compound & space group & case & theory & result \\
\hline
CsKMgSe2 & I-4m2 & - & vdW-DF3-opt2 & formation energy per atom -1.04 eV per atom \\
orthorhombic cobalt monosilicide (CoSi) & Pnma & ε$_{biax}$ = -1.2% in the (001) plane & optB88-vdW & cell volume per atom 11.6 Å³/atom \\